At the HSE06 level, interstitial N in wurtzite BeO [P63mc] (charge -1) shows a separation between nitrogen and its 4th closest neighboring beryllium atom of 2.04 Å and a N–Be stretching force constant for the 4th nearest Be atom of -0.3 eV/Å².